Simulation summary

Within r2SCAN meta-GGA, an O atom (bonded to 1 In and 2 Ga; 3.69 Å from the defect) at an O vacancy (charge +2; the missing O was bonded to 1 In and 2 Ga; nearest metals Ga at 2.0 Å, In at 2.6 Å, Zn at 2.8 Å, Ga at 2.8 Å and Ga at 3.2 Å) in a-InGaZnO₄ (low density, 5.24 g/cc) (remark: not checked against measurements; a learned potential made the glass; includes a lasting rearrangement of the glass; without the cell's charged background, about 0.2 eV higher per unit of positive charge; with the core hole its sign may differ) is found to have an initial-state ΔBE(O 1s) vs. the O mean in the defect-free film of 0.14 eV and an initial-state chemical shift of the O 1s XPS binding energy from the same atom's defect-free value of 0.23 eV.
The reaction N-H* + TiF4 → N-TiF3* + HF (first ligand exchange) on β-Si₃N₄(0001) slab with 6.0 NH₂ and 6.0 NH surface sites per nm² (1.50 nm² supercell) was studied in RPBE//r²SCAN+rVV10 (remark: r2SCAN+rVV10 missed its lab check on barriers), where its activation energy from the adsorbed state equals 1.13 eV, its relative energy of the TS (separated reactants = 0) equals 0.99 eV, its E_a,rev (from adsorbed products) equals 0.00 eV and its overall E_a (max. rise from any state to a later state, incl. desorption) equals 1.14 eV.
Within r2SCAN meta-GGA, V_O–Hᵢ in bromellite (beryllia) (charge -3, C1 symmetry, local vibrational mode: the highest of 3, mainly a stretch of Be-H) (remark: rough, as the stretch pulls hard on its neighbours) is found to have a vibrational frequency in the harmonic approximation of 2096 cm⁻¹, a harmonic mode frequency ω (104-site supercell, Brillouin zone sampled at one point) of 2084 cm⁻¹ and a harmonic LVM frequency ω after D-for-H substitution at the defect of 1539 cm⁻¹.
Within ωB97M-V/SMD//B3LYP-D4, the aqueous-phase process SiF₃(NHSiF₃) + H₃PO₄ → SiF₃(NH₂) + SiF₃(OP(O)(OH)₂) (undissociated solutes at 1 mol L⁻¹ in pure water, no explicit solvent molecules) (remark: checked against only a few measurements) is found to have a Δ_rG(25 °C) of -27.8 kJ mol⁻¹ and a Δ_rE (electronic) of -24.1 kJ mol⁻¹.
Within G0W0@ωB97X-D3(BJ)//ωB97X-D3(BJ), gaseous Te(NMe2)2 (name: bis(dimethylamido)tellurium) is found to have an IE of occupied level 1, numbered from the top with degenerate levels merged of 7.9 eV.
Within transition-state theory on RPBE, a single adsorbed tungsten atom on (111)-oriented aluminum strained 1.5% in biaxial tension (remark: not checked against measurements; the prefactor is assumed, and may be tenfold off; only a scale, as the barrier is under 3 kT) is found to have an exchange rate per path with a surface atom at 250 °C of 1e+12 s⁻¹ and an exchange rate per path with a surface atom at 400 °C of 2.2e+12 s⁻¹.
Within rev-vdW-DF2, an ordered monolayer of the carboxylic acid C8H8O2 (R-COOH → RCOO* + ½ H2, R = benzyl) on clean Ru(0001) (3.17 molecules/nm², 1 per cell) (remark: not checked against measurements) is found to have an energy change per molecule on reaction of the gas with the uncoated surface (negative if energy is released) of -1.82 eV, an energy change per unit area on reaction of the gas with the uncoated surface (negative if energy is released) of -5.8 eV/nm² and a work function of the bare surface of 5.38 eV.
Within r2SCAN meta-GGA, P on Si's site with added H near the interface of HfO2/SiO2 on Si(001) (depth 7.2 Å in the Si, upper (001) face against SiO₂, interface 1) (remark: one site in one model; shallow levels aren't counted; the passivant doesn't stay bonded at the defect) is found to have an equilibrium charge state at E_F = E_VBM of Si of 2 e and a stable charge q with the Fermi energy at the bottom of the Si conduction band of 0.00 e.
a shorted W(110)/w-Al₀.₆₇Sc₀.₃₃N(0001)/Al(111) stack, listed bottom/film/top (8 cation planes thick, ordered alloy with zigzag chains of the rarer cation, bcc W and fcc Al strained to fit the film, abrupt single-domain model, polarized away from the top interface) was studied in r²SCAN+rVV10 (remark: not checked against measurements), where its mean cation–anion relative polar displacement along the plane normal in the bulk equals 0.50 Å.
Within r2SCAN meta-GGA, an O atom (bonded to 3 Ga; 2.74 Å from the defect) at an O vacancy holding one H (charge -1; as H on metal; the missing O was bonded to 1 In and 2 Ga; nearest metals Ga at 1.8 Å, In at 2.1 Å, Ga at 2.4 Å, In at 3.0 Å and Ga at 3.6 Å) in amorphous In-Ga oxide (In:Ga = 1:2) (remark: not checked against measurements; a learned potential made the glass; it may ionize in a larger cell; metals trap two of the electrons, and in HSE06 such forms are almost never as stable as charge +1; without the cell's charged background, about 0.2 eV higher per unit of positive charge; with the core hole its sign may differ) is found to have an initial-state ΔBE(O 1s) vs. the O mean in the defect-free film of -0.25 eV and an initial-state chemical shift of the O 1s XPS binding energy from the same atom's defect-free value of -0.11 eV.
The reaction B-O-H* + Ti(OMe)4 → B-O-Ti(OMe)3* + MeOH (next cycle's ligand exchange; following O-H* + BCl3 → O-BCl2* + HCl and then O-BCl2* + H2O → O-BCl(OH)* + HCl and then O-BCl(OH)* + H2O → O-B(OH)2* + HCl; the grafted B is bonded to one O of the surface) on hydroxylated α-cristobalite SiO₂(101) (single silanols, 4.9 OH/nm²) (1.63 nm² supercell) was studied in r²SCAN+rVV10 (remark: this method missed its lab check on barriers), where its activation energy from the adsorbed state equals 0.42 eV, its relative energy of the TS (separated reactants = 0) equals -0.80 eV, its E_a,rev (from adsorbed products) equals 0.42 eV and its overall E_a (max. rise from any state to a later state, incl. desorption) equals 0.77 eV.
Within DFT-LDA, 2L In₂S₃ (α-In₂Se₃ type, fourfold sides inward, AcBbA BcCaB) (8 GPa out-of-plane compression, bottom-to-top site notation, anions capitalized) (remark: not checked against measurements; a layer's own planes slip at some shifts, so it may keep its form only by symmetry) is found to have a computed electronic band gap of 1.01 eV.
AlN(0001), with NH2 on three in four of the top Al atoms and NH3 on the rest, after adsorbing 4.0 HCl per nm² (1.00 nm² cell) was studied in r²SCAN+rVV10 (remark: the polar slab has an unscreened field), where its mean Bader charge of added H bonded to 1 N equals 0.44 e and its mean H-N bond distance for added H coordinated to 1 N equals 1.033 Å.
Within HSE06 on r²SCAN geometries, an In atom (bonded to 7 O; 3.54 Å from the defect) at interstitial H (charge -1; as H on metal; nearest metals In at 2.0 Å, In at 2.0 Å, Ga at 3.0 Å, Ga at 3.2 Å and In at 3.5 Å) in indium gallium oxide (amorphous, 2 In per 1 Ga) (remark: such values missed their lab check, which had only other elements; a learned potential made the glass; usually not the lowest form at this charge; includes a lasting rearrangement of the glass) is found to have a quadrupole coupling constant C_Q of ¹¹⁵In of 152 MHz.
Within RPBE//rev-vdW-DF2, the reaction SiH3N(CH3)2* → N(CH3)2* + SiH3* on Si-terminated CoSi2(111) precovered with 3.4 (EtCp) per nm² (1.49 nm² cell) (remark: the layer has a lower arrangement that the search missed) is found to have an E_TS − E(gas-phase reactant) of 2.93 eV.
Se_O in α-molybdic oxide (#62) (substitutional on Wyckoff letter c (multiplicity 4), molybdenum coordination number 1, mean neighbour distance 1.67 Å) was studied in r²SCAN+rVV10 with HSE06 band edges (remark: the host's gap is unsure), where its (4+/2+) level relative to the valence band maximum equals 1.63 eV, its (4+/2+) level's depth below the conduction band minimum equals 1.62 eV, its (2+/0) level relative to the valence band maximum equals 2.04 eV and its (2+/0) level's depth below the conduction band minimum equals 1.21 eV.
Within harmonic transition-state theory on optB88-vdW//rev-vdW-DF2, SiH₂I₂* dissociation into SiHI₂* and H* on Si-terminated Mo₃Si(110) with 5.9 preadsorbed I atoms per nm² (surface cell area 1.35 nm²) (remark: the same calculation in rev-vdW-DF2 missed its lab check on clean surfaces' barriers; the layer rearranges into a higher form than its reference, and a lower one may exist; any barrier to entering the layer is left out) is found to have a log10 of the reactive sticking coefficient at 300 °C, neglecting site blocking by the layer of -10.6.
Within r²SCAN+rVV10, a free-standing 4-cation-layer (0001) slab of hexagonal P-3m1 La₂O₃ (2 excess O per face, as peroxide, per 53 Å² cell, 2×2 supercell, hkl referred to 3.9 × 3.9 × 6.1 Å) (remark: not checked against measurements) is found to have an ECoN in cation layer 1 from the surface (mean of both sides) of 5.1 and an ECoN in cation layer 2 from the surface (mean of both sides) of 6.3.
a free-standing rutile (P42/mnm) GeO₂(110) slab with 6 cation layers ((2×1) surface supercell, unpassivated, 2 Al_Ge + 1 V_O per 36 Å², dopants in the central layers) was studied in LDA on r²SCAN+rVV10 geometries (remark: not checked against measurements), where its solution energy (taking up corundum and giving off rutile GeO2) equals 0.787 eV per Al and its absolute difference in vacuum-level step between the doped and undoped films equals 0.05 eV.
Within HSE06 on r²SCAN+rVV10 geometries, polar Pca2₁ HfO₂ containing Sc on 6.25% of cation sites together with compensating O-site vacancies on 1.56% of O sites ((111) film, in-plane biaxial strain 0%, a single quasi-random Hf₃₀Sc₂O₆₃ configuration, best (lowest) unconstrained path found for reversing P in 32 f.u.) (remark: not checked against measurements) is found to have an energy barrier for polarization reversal of 40.2 meV per formula unit.
Within HSE06 on r²SCAN geometries, an In atom (bonded to 5 O; to 6 O without the defect; 3.87 Å from the defect) at interstitial H (charge +1; as a hydroxyl; nearest metals Ga at 2.4 Å, In at 2.6 Å, Ga at 2.7 Å, Ga at 3.1 Å and Ga at 3.2 Å) in amorphous In-Ga-Zn oxide (In:Ga:Zn = 3:2:1) (remark: such values missed their lab check, which had only other elements; a learned potential made the glass; includes a lasting rearrangement of the glass) is found to have a quadrupole coupling constant C_Q of ¹¹⁵In of -223 MHz.
Within r²SCAN ΔSCF on r²SCAN+rVV10 geometries, an O atom (bonded to H and C, and to Ir of the surface; donating an H bond to O) of intact adsorbed tBuOH on Ir(111)-(2×2) with 0.25 ML of O in fcc sites (adsorbate coverage of 0.98 per nm²) (remark: its lab check passed, but had no case like this) is found to have a BE(O 1s) relative to the Fermi edge with single-line experimental calibration of 532.26 eV.
Within RPBE ΔSCF on r²SCAN+rVV10 geometries, a C atom (bonded to H and 2 C) of intact adsorbed hexafluoroacetylacetone (enol) on TiN(111) with NH adsorbed at 100% of the lattice positions that the next N atoms would occupy (adsorbate coverage of 1.08 per nm²) (remark: not checked against measurements; an idealized termination; a bond of the surface opens) is found to have a core-level C 1s binding-energy shift (relative to C bonded to H and 2 C in gaseous Hhfac, after adding the adsorbate-free surface's work function) of -4.36 eV.
the gas-phase dissociative ionization e⁻ + Mn(OH)(CO)3 → Mn(OH)(CO)2⁺ + CO + 2 e⁻ was studied in CCSD(T)//ωB97X-D3(BJ) (remark: not checked against measurements; a large triples correction), where its minimum energy thermochemically required for the reaction at 0 K equals 8.04 eV.
Within HSE06 ΔSCF on r²SCAN+rVV10 geometries, a C atom (bonded to 3 H and Si; one of 2 alike) of intact adsorbed SiMe2(NMe2)2 on hydroxyl-terminated wurtzite ZnO(0001) with bridging OH at a surface density of 5.6 nm⁻² (adsorbate coverage of 0.92 per nm²) (remark: its lab check passed, but had no case like this; the slab has an unscreened polarization field; the slab's own field lowers the top's lines by roughly 0.2 eV against the substrate's; a bond of the surface opens) is found to have a C 1s binding energy (referenced to the vacuum level of the adsorbate-free surface, calibrated to one measured line) of 286.94 eV.
Within transition-state theory on PBEsol, a single Co adatom on Mo(110) with Cr in a quarter of its top layer (remark: not checked against measurements; the program warned about an electronic state; functionals disagree on its spin; the added element's arrangement is assumed) is found to have a single-path hopping rate in the most favourable direction at 25 °C of 0.056 s⁻¹, a single-path hopping rate in the most favourable direction at 100 °C of 30 s⁻¹, a single-path hopping rate in the most favourable direction at 250 °C of 40000 s⁻¹ and a single-path hopping rate in the most favourable direction at 400 °C of 2.1e+06 s⁻¹.
An ordered monolayer of the phosphonic acid C8H19O3P (R-PO(OH)2 → RPO3H* + H*, R = octyl, H* on a surface anion) on bare tetragonal SrTiO3(001), SrO-ended was studied in optB88-vdW on rev-vdW-DF2 geometries (remark: this kind of calculation missed its lab check; at one density or more, protons moved, so the layer isn't quite the equation's product; at one density or more, includes a rearrangement of the surface), where its optimal packing density among 2.2, 3.3 and 4.95 (lowest energy per molecule) equals 2.20 molecules/nm².
An O atom (bonded to 1 Ga at 1.88 Å, 2 Zn at 1.95 to 2.05 Å and 1 In at 2.31 Å; 5.3 Å from the defect's centre; 6.9 Å into the amorphous In3GaZn2O8 from the other interface) at an O vacancy with added 2 F (charge 0; 6.6 Å into the amorphous In3GaZn2O8 from the interface) in a stack of amorphous Al2O3 on amorphous In3GaZn2O8 was studied in PBEsol ΔSCF on HSE06 geometries (remark: atoms' shifts narrowly missed their lab check; one small model of the interface; includes a wider rearrangement of the stack), where its O 1s binding energy shift with respect to the same atom without the defect equals 0.65 eV, its O 1s core-level shift in the initial-state approximation, with respect to the same atom in the absence of the defect equals 0.81 eV and its final-state relaxation contribution to the O 1s BE shift vs. the same atom with no defect equals -0.16 eV.
Within rev-vdW-DF2, zirconium replacing one molybdenum atom 0.1 Å below the tetragonal MoSi₂(110) surface terminated by molybdenum and silicon is found to have a height h of Zr above the top atoms of the bare surface of 0.32 Å, a deviation of the zirconium atom from the regular lattice position of 0.42 Å, a d_min(Zr–Si) of 2.72 Å, an atoms-in-molecules (AIM) charge of zirconium of 1.15 e and a largest atomic displacement in the host lattice of 0.10 Å.
Within PBEsol on rescaled r²SCAN geometries, Bᵢ in divanadium nitride (#162) (in equilibrium with B₂H₆ and H₂ at 1 bar each, compound phases excluded) (remark: not checked against measurements; the lowest interstitial has a host atom off its site, which may take a high barrier to reach; in the undisturbed crystal it would dissolve less, bind to vacancies more strongly and perhaps move faster) is found to have a log₁₀ solubility of B (B/host atomic ratio) at 100 °C of -2.6.
Within r²SCAN ΔSCF on r²SCAN+rVV10 geometries, a surface Ta atom (bonded to 10 Ta, and to Si and I of the adsorbate; 0.1 Å above the adsorbate-free surface's top heavy atom) beside reacted SiH2I2 (split into SiH (on Ta), H (on Ta) and 2 × I (on Ta)) on clean Ta(110) (adsorbate coverage of 0.81 per nm²) (remark: its lab check passed, but had no case like this; other products may be lower) is found to have a BE(Ta 4f7/2) relative to the Fermi edge with single-line experimental calibration of 22.19 eV, a tantalum 4f7/2 core-electron binding energy shift (ΔCEBE) from the same level in the substrate of 0.63 eV, an initial-state contribution to the substrate-referenced tantalum 4f7/2 binding-energy shift of 0.72 eV and a final-state (screening) contribution to the Ta 4f7/2 binding energy shift from the substrate line of -0.09 eV.
Within HSE06 hybrid DFT, Wᵢ in wurtzite gallium(III) nitride (#186) (charge +2, spin 1, about Cs symmetry, nucleus: N with 4 Ga at 1.99 to 2.00 Å and 1 W at 2.54 Å, 2.54 Å from the atom with the most spin) is found to have a ¹⁴N HFC principal value A_ii (lowest in magnitude) of 12.4 MHz, a principal component of A(¹⁴N) with the second-largest magnitude of 13.4 MHz, an A(¹⁴N) principal value (largest in magnitude) of 15.8 MHz and a core contribution to A_iso(¹⁴N) of -1.02 MHz.